First-principles data

[HSE06] monoclinic HfO₂ [P2₁/c, monoclinic], pair made of Hf-site In and O-site N (In_Hf–N_O), charge +1, spin 1/2, on the O site with 3 Hf at a mean 2.08 Å, about C1 symmetry, nucleus: O with 1 N at 1.39 Å and 3 Hf at 2.24 to 2.29 Å, 1.39 Å from the atom with the most spin: ¹⁷O A-tensor eigenvalue of smallest magnitude = 6.59 MHz, principal component of A(¹⁷O) with the second-largest magnitude = 10.3 MHz, ¹⁷O principal hyperfine coupling constant (largest in magnitude) = -54.9 MHz, core-polarization contribution to the ¹⁷O isotropic hyperfine coupling constant = 15.1 MHz
[r2SCAN ΔSCF on r2SCAN+rVV10 geometries] AlN(0001) surface with three F atoms per four surface Al atoms, surface Al atom (bonded to 3 N; 2.0 Å below the adsorbate-free surface's top heavy atom) beside intact adsorbed acetylacetone (enol), at a coverage of 1.00/nm² (remark: its lab check passed, but had no case like this; the slab has an unscreened polarization field; the slab's own field lowers the top's lines by roughly 0.55 eV against the substrate's; a bond of the surface opens): ΔBE(Al 2p3/2) vs. the substrate peak = 0.69 eV, initial-state component of the Al 2p3/2 binding energy shift with respect to the substrate line = 0.49 eV
[HSE06 on r2SCAN geometries] amorphous In-Ga-Zn oxide (In:Ga:Zn = 3:2:1), O atom (bonded to 3 Ga; 3.60 Å from the defect) at interstitial H (charge -1; as a hydroxyl; nearest metals Ga at 2.6 Å, Ga at 2.6 Å, In at 2.6 Å, Ga at 2.6 Å and In at 2.7 Å) (remark: such values missed their lab check; a learned potential made the glass; it may ionize in a larger cell; metals trap two of the electrons, and in HSE06 such forms are almost never as stable as charge +1): ¹⁷O NMR quadrupolar coupling parameter C_Q = 6.13 MHz
[HSE06] wurtzite BeO [P6₃mc, hexagonal], pair made of Be-site B and a Be monovacancy (B_Be–V_Be), minimum-energy configuration at every charge state (remark: not checked against measurements): lowest principal value of the elastic dipole tensor for q = +1, E_F = E_VBM (positive = expansive) = -4.3 eV, middle eigenvalue of the elastic dipole tensor, charge state +1, E_F at the valence band maximum (positive for lattice expansion) = 0.0 eV, maximum eigenvalue of the elastic dipole tensor P_ij for q = +1 and E_F = E_VBM (positive = expansive) = 4.1 eV